crystal & space group & theory & remark & result \\
\hline
Ru6Ge5Sb3 & P1, No. 1 & a learned potential, which relaxed it where DFT didn't & - & volume from machine-learning force field relaxation without DFT refinement 16.91 Å3/atom; formation energy (MLIP relaxation, no DFT) -0.280 eV per atom; energy above hull after MLIP-only relaxation 67 meV/atom \\
Na2H(OH) & Cm & DFT-PBEsol & - & theoretical smallest direct gap 3.85 eV \\
Bi2MgI2 & R-3m, No. 166 & DFT-r2SCAN & - & density 5.88 g/cm³; formation energy ΔEcp relative to the most competing phases 34 meV/atom; cohesion energy 2.46 eV per atom \\
BaAg2Te2 & C2/m, No. 12 & DFT-r2SCAN & - & mean atomic volume 31.4 Å3/atom \\
AuCu3-type ThSn3 & - & DFT-r2SCAN & - & lowest principal value of ρe-ph at room temperature from the r2SCAN functional 17.80 uOhm cm; resistivity anisotropy ρ_max/ρ_min (r2SCAN) 1; ρph(77 K) from Ziman's formula with r2SCAN 3.95 uOhm cm; phonon-limited temperature coefficient of resistivity α (r2SCAN, 300 K) 0.34 % per K; τ_Drude (300 K, r2SCAN) 5.1 fs; plasma energy ħω_p (r2SCAN) 7.34 eV \\
RaAgAu & P63/mmc, No. 194 & DFT-r2SCAN & - & formation enthalpy -0.52 eV per atom \\
CsSn2Cl5 & I4/mcm, No. 140 & r²SCAN+rVV10 & - & formation enthalpy -1.55 eV per atom \\
SrPdCd2 & Cmcm & DFT-r2SCAN & - & solar absorptance of a flat surface 33 %; −ε1/ε2 at 532 nm 0.73; R(532 nm) 60 %; luminous transmittance in daylight (10 nm film) 40 %; polarization-dependent reflectance difference (532 nm) 13 points \\
LaTh2 & R-3m & DFT-r2SCAN & - & net spin moment 0.00 Bohr magnetons per atom \\
CuScSe2 & P3m1, No. 156 & DFT-r2SCAN & - & high-frequency dielectric constant 10.57; min. optical phonon freq. 83 cm⁻¹; ω_max(Γ) with LO–TO splitting 294 cm⁻¹; greatest of the three principal refractive indices 3.28; largest principal component of the Born dynamical charge on scandium 4.65 e \\
K2PtTe2 & Immm, No. 71 & r²SCAN+rVV10 & without LO-TO splitting & highest phonon wavenumber at q = 0 (without LO–TO splitting) 181 cm⁻¹ \\
CdZnSi2As4 & I-4 & r²SCAN+rVV10 & - & density 4.94 g/cm³; formation energy ΔEcp relative to the most competing phases 11 meV/atom; cohesion energy 3.33 eV per atom \\